DFT results

Compound, Symmetry, Functional, Formation energy [eV per atom]
Pt5Cd2AlSi7, Imm2, r2SCAN, -0.53